First-principles data

Formula; System; Theory; Remark; Result
Si–N bond-breaking reaction between HF2⁻ and a cluster mimicking silicon nitride (Si(NHSiH3)(OH)2-NHSiH3) under aqueous conditions; 1 M etchant, 3 more waters treated explicitly, associative channel; ωB97M-V/SMD//B3LYP-D4; this method missed its lab check; "Gibbs energy of the first intermediate relative to the separated reactants (adduct, 25 °C) 24.2 kJ/mol; Gibbs energy of the second transition state relative to the separated reactants (2 H transfers, 25 °C) 54.0 kJ/mol; Gibbs energy of the second intermediate relative to the separated reactants (adduct, 25 °C) 1.7 kJ/mol; Gibbs energy of the third intermediate relative to the separated reactants (adduct, 25 °C) 1.9 kJ/mol"
Si–C bond breaking by HF2⁻ ions in aqueous solution for SiF3–CF3, a cluster model of an unexposed or plasma-treated low-k dielectric film; 1 M etchant, 3 more waters treated explicitly, associative channel; PBE0-D3(BJ)/SMD//B3LYP-D4; this method missed its lab check; "Gibbs energy of the first intermediate relative to the separated reactants (adduct, 25 °C) -63.9 kJ/mol; Gibbs energy of the second transition state relative to the separated reactants (Si-F forms and 2 H transfers, 25 °C) -51.3 kJ/mol; Gibbs energy of the second intermediate relative to the separated reactants (adduct, 25 °C) -84.0 kJ/mol; Gibbs energy of the third transition state relative to the separated reactants (Si-C breaks and 2 H transfers, 25 °C) 26.6 kJ/mol; Gibbs energy of the product complex relative to the separated reactants (25 °C) -187.2 kJ/mol"
oxidative attack of peracetic acid on the Ge–Si bond of Ge(OH)2F–SiH3 (a cluster mimicking SiGe) in aqueous medium; extra explicit H2O: 3, etchant: 1 mol/L, reaction type: multistep oxidation; LC-ωPBE-D3(BJ)/SMD//B3LYP-D4; this method missed its lab check; "Gibbs energy of the first intermediate relative to the separated reactants (adduct, 25 °C) 43.0 kJ/mol; Gibbs energy of the second transition state relative to the separated reactants (Si-O forms and Ge-O breaks, 25 °C) 70.6 kJ/mol; Gibbs energy of the second intermediate relative to the separated reactants (with the bond whole, 25 °C) 69.6 kJ/mol; Gibbs energy of the third transition state relative to the separated reactants (Ge-O forms, Ge-Si breaks, O-O breaks and H transfer, 25 °C) 77.0 kJ/mol"